First-principles data

amorphous SiO2 with 4.1 OH/nm², reaction O-[C2H6ClSi]* + MoO2Cl2 → O-MoOCl2(O[C2H6ClSi])* at a full inhibitor layer of dichlorodimethylsilane (bound by SiMe2Cl2 + H* → SiC2H6Cl* + HCl; 2.8 per nm²), less one molecule per cell,, cell footprint 1.45 nm², gas pressure set to 10 Pa | transition-state theory on ωB97M-V//r2SCAN+rVV10 (remark: not checked against measurements; an unconfirmed saddle; one patch of a glass that a learned potential made; the slab has a lower form; with estimated vibrations) | base-10 logarithm of the unimolecular rate constant from the adsorbed state in s⁻¹ at 400 °C: -2.3